Relaxed structures from a DFT study of a 4-layer stack of GaSe in AbbA BccB AbbA BaaB stacking; sites lettered from the bottom, anions in capitals

They can include metastable forms, forms that only their symmetry keeps from distorting, and reference structures, such as a clean host or a free molecule. Many lattices were held, and may come from another functional.

A free-standing sheet (8 Ga and 8 Se atoms), relaxed in r2SCAN+rVV10:
16
Lattice="3.2484 -1.8754 0 3.2484 1.8754 0 0 0 43" pbc="T T F"
Se 0 0 7.02
Ga 2.166 0 8.182
Ga 2.166 0 10.615
Se 0 0 11.778
Se 2.166 0 15.087
Ga 4.331 0 16.249
Ga 4.331 0 18.681
Se 2.166 0 19.844
Se 0 0 23.145
Ga 2.166 0 24.308
Ga 2.166 0 26.74
Se 0 0 27.903
Se 2.166 0 31.233
Ga 0 0 32.396
Ga 0 0 34.829
Se 2.166 0 35.991

A free-standing sheet (8 Ga and 8 Se atoms), relaxed in rev-vdW-DF2:
16
Lattice="3.2759 -1.8914 0 3.2759 1.8914 0 0 0 43" pbc="T T F"
Se 0 0 7.036
Ga 2.184 0 8.218
Ga 2.184 0 10.67
Se 0 0 11.854
Se 2.184 0 15.067
Ga 4.368 0 16.25
Ga 4.368 0 18.701
Se 2.184 0 19.885
Se 0 0 23.093
Ga 2.184 0 24.278
Ga 2.184 0 26.729
Se 0 0 27.913
Se 2.184 0 31.167
Ga 0 0 32.351
Ga 0 0 34.803
Se 2.184 0 35.985

A free-standing sheet (8 Ga and 8 Se atoms), relaxed in optB86b-vdW:
16
Lattice="3.2677 -1.8866 0 3.2677 1.8866 0 0 0 43" pbc="T T F"
Se 0 0 7.041
Ga 2.178 0 8.226
Ga 2.178 0 10.673
Se 0 0 11.86
Se 2.178 0 15.071
Ga 4.357 0 16.257
Ga 4.357 0 18.703
Se 2.178 0 19.889
Se 0 0 23.094
Ga 2.178 0 24.281
Ga 2.178 0 26.728
Se 0 0 27.914
Se 2.178 0 31.156
Ga 0 0 32.343
Ga 0 0 34.789
Se 2.178 0 35.975

A free-standing sheet (8 Ga and 8 Se atoms), relaxed in LDA:
16
Lattice="3.2099 -1.8532 0 3.2099 1.8532 0 0 0 43" pbc="T T F"
Se 0 0 7.359
Ga 2.14 0 8.526
Ga 2.14 0 10.931
Se 0 0 12.101
Se 2.14 0 15.196
Ga 4.28 0 16.365
Ga 4.28 0 18.77
Se 2.14 0 19.94
Se 0 0 23.034
Ga 2.14 0 24.205
Ga 2.14 0 26.61
Se 0 0 27.78
Se 2.14 0 30.924
Ga 0 0 32.094
Ga 0 0 34.499
Se 2.14 0 35.666
